First-principles data

r2SCAN on HSE06 geometries run on 4H-silicon carbide, Co_Si, 4H polytype, charge -1, spin 2, on the hexagonal site of Si, about Cs symmetry, nucleus: C with 4 Si at 1.88 to 1.89 Å, 4.77 Å from the atom with the most spin, mean of 2 alike (remark: the ground state is unsure; in a test radical the isotropic part was over 25% off the all-electron value) finished: ¹³C isotropic hyperfine parameter a_iso = 2.82 MHz, dipolar ¹³C hyperfine coupling constant T (A∥ = a_iso + 2T) = 0.54 MHz